1. Ag3PdSr2Sb4 (space group P-4m2, no. 115): optB88-vdW (remark: doubtful: it includes the strain energy of another functional's geometry) heat of formation -0.49 eV per atom
2. ordered Sc4.5Al1.5N (space group P-3m1, no. 164), Fe substituting for Al (site 2 of 2), sublattice concentration 1/6: MS-B86bl electronic density of states near the Fermi level (within about 0.4 eV) 0.707 states/eV per atom, degree of spin polarisation around E_F -15.24 %, total spin magnetic moment of the cell 0.161 Bohr magnetons, maximum spin magnetic moment on a single atom 2.725 Bohr magnetons
3. (11-20) Sn4Ni3Pt2 surface (space group P3m1, no. 156), t_film = 4.2 Å: GGA-PBEsol electronic density of states near the Fermi level (within about 0.2 eV) 0.700 states/eV per atom
4. bcc Fe (space group Im-3m): r²SCAN electronic density of states near the Fermi level (within about 0.4 eV) 0.763 states/eV per atom, degree of spin polarisation around E_F -63.33 %, maximum spin magnetic moment on a single atom 2.793 Bohr magnetons [observed: ordered moment = 2.18 μB (for Fe, spin moment, 3d plus 4s, neutron diffraction)]
5. (110) orthorhombic SnCd2O4 surface, t_film = 9.7 Å: GGA-PBEsol electron affinity χ 5.11 eV
6. InZn6Cu6 (space group C2/m, no. 12): r²SCAN lattice constant a 9.749 Å, lattice constant b 8.540 Å, length of lattice vector c 4.929 Å
7. (100) KRb2OCl surface (space group Cmcm, no. 63), t_film = 4.1 Å: r²SCAN surface energy per unit area 0.22 J m⁻²
8. Al3Fe (space group P4_2/mnm, no. 136): r²SCAN calculated band gap 0.26 eV
9. HgSb2 (space group P-3m1, no. 164), Bi substituting for Sb, doped with 16.7% bismuth: HSE electronic density of states near the Fermi level (within about 0.4 eV) 0.297 states/eV per atom
10. Pd2Ni (space group Immm), (110) surface, 10.8 Å film: r²SCAN net magnetization 0.54 Bohr magnetons per atom
11. PbZrSr2O6 (space group P2_1/c, no. 14), La substituting for Zr, sublattice concentration 1/4: HSE calculated maximum gap around the Fermi energy 3.277 eV, calculated E_LUMO − E_HOMO 0.000 eV, total spin magnetic moment of the cell 1 Bohr magnetons, maximum spin magnetic moment on a single atom 0.149 Bohr magnetons
12. (100) HfSe surface (space group I4_1md, no. 109), t_film = 8.8 Å: PET-MAD-S 1.6+D3(BJ) (machine-learned potential) surface energy per unit area 1.67 J m⁻²
13. Cr3Ta4 (space group Cmmm, no. 65), W substituting for Ta (15-fold site), sublattice concentration 1/16: GGA-PBEsol electronic density of states near the Fermi level (within about 0.4 eV) 0.856 states/eV per atom
14. Sn2AuAg5 (space group Amm2, no. 38): GGA-PBEsol (remark: doubtful) electronic density of states near the Fermi level (within about 0.4 eV) 0.304 states/eV per atom
15. Sn2Pb4Se5Te (space group P3m1, no. 156): r2SCAN+rVV10 calculated maximum gap around the Fermi energy 0.462 eV, calculated E_LUMO − E_HOMO 0.462 eV
16. Au8Ag3In2 (space group Cmmm), neutral Ag-on-In antisite, 26-atom cell, from the pure elements: BEEF-vdW (remark: doubtful: it includes the strain energy of another functional's geometry) energy of formation 0.37 eV
17. (11-20) Ga2TaTi3C2 surface (space group P3m1, no. 156), t_film = 7.6 Å: GGA-PBEsol workfunction 3.38 eV
18. BaGaAl (space group P4/nmm), In substituting for Ga, 1 in 8: HSE (remark: doubtful: it includes the strain energy of another functional's geometry) substitution energy E_sub 0.20 eV
19. WB, (100) thin film, thickness t ≈ 10 Å: GGA-PBEsol lattice constant a 3.087 Å, lattice constant b 8.440 Å, average distance from each atom to its closest neighbor 2.062 Å, vertical height h between the lowest and highest atoms 7.866 Å
20. TaW2Mo4 (space group Cm), (010) surface, 7.9 Å film: HSE (remark: doubtful: it includes the strain energy of another functional's geometry) surface energy per unit area 3.95 J m⁻²
21. VNbO5 (space group Pmn2_1, no. 31): rVV10 hole effective mass (harmonic mean over directions) 2.230 m0, G_H 42.14 GPa, isotropic Young's modulus in the Voigt–Reuss–Hill (VRH) scheme 113.3 GPa, largest normal-mode wavenumber at the simulation cell's Brillouin-zone center 943.8 1/cm, Poisson's ratio (Voigt–Reuss–Hill average) 0.344, longitudinal sound velocity v_l (polycrystalline) 6.705 km/s
22. Sr2CuO3 (space group Immm): GGA-PBEsol bulk modulus B_0 108 GPa
23. Zn2Ni9Ta (space group P4/mmm, no. 123), In substituting for Zn, sublattice concentration 1/8: SOGGA (remark: doubtful: it includes the strain energy of another functional's geometry) substitution energy E_sub 0.20 eV
24. BiSc4Te2Se (space group I4/mmm, no. 139): PET-OMat-S (machine-learned potential) bulk modulus B_0 62 GPa